compound & symmetry & case & lab value & functional & remark & total magnetic moment per atom [Bohr magnetons per atom] \\
\hline
MnCdAl2 & I4/mmm & - & - & PBEsol+SOC & - & 0.00 \\
GaPdMn2N & P4/mmm & - & - & rSCAN & not the ground state; doubtful: it relaxed to a cell whose proportions differ from the given one's by over 8% & 1.47 \\
ZrMnZn3Hg & R3m & uniaxial strain ∥ [0001]: +1.6% & - & AM05 & - & 0.21 \\
manganese triiodide (MnI3) & P63/mcm & collinear uudd ordering & - & HSE06 & - & 0.00 \\
Pd2MnGa & Fm-3m & - & - & PBEsol & - & 1.01 \\
L10 NiPt & P4/mmm & +2.4% biaxial strain in the (100) plane & unstrained NiPt (disordered, Fm-3m): saturation moment per atom = 0.25 μB (disordered, vibrating sample magnetometer) & HSE06 & - & 0.75 \\
NaMnAsO4 & I-4 & - & - & r²SCAN+SOC & - & 0.71 \\
CeCoSb2 & P4/nmm & collinear uudd ordering & - & LDA & - & 0.00 \\
MgCrRh2 & P4/mmm & - & - & r2SCAN & - & 0.63 \\
MnCu4Hg5 & P4/mmm & -2.4% equibiaxial strain in (001) & - & PBEsol & - & 0.36 \\
triiron aluminide (Fe3Al) & I4/mmm & -3% equibiaxial strain in (001) & unstrained Fe3Al (Fm-3m): saturation moment per atom = 1.3 μB & OFR2 & - & 1.54 \\
Fe2CrCSn & P4/mmm & - & - & MGGAC & - & 1.19 \\
LaMn2Si2C & P4/mmm & ferromagnetic (001) sheets with alternating magnetization & - & TM & - & 0.00 \\
U2TlSe6 & Immm & +3.6% equibiaxial strain in (001) & - & r2SCAN & - & 0.50 \\
Fe2PtNi9 & P4/mmm & - & - & PBEsol & - & 0.95 \\
Ge2MnSe4 & C2/m & up-up-down spin configuration & - & HSE06 & - & 0.15 \\
Ca2FeCuO4 & C2/m & at 4.5 GPa & - & PBEsol & - & 0.00 \\
Hf2VSe3Te3 & P3m1 & - & - & HSE06 & - & 0.15 \\
manganese aluminum (MnAl) & Pm-3m & +1% equibiaxial strain in (110) & - & PBEsol & - & 0.94 \\
Mn2Zr2CSi2 & I4/mmm & - & - & HSE06 & doubtful: the run may have ended in a false, metastable or unconverged electronic or spin state & 0.46 \\
LiMnBi & P4/nmm & - & - & TPSSh & - & 0.00 \\
NaHoO2 & C2/m & P2/m chemical order, 50% hetero-pairs & - & r2SCAN & - & 1.00 \\
U2Ir2Sn & P4/mbm & - & - & PBEsol & - & 0.36 \\
MnCr2SiSe6 & R3 & -1% equibiaxial strain in (0001) & - & MS-PBEl & - & 1.10 \\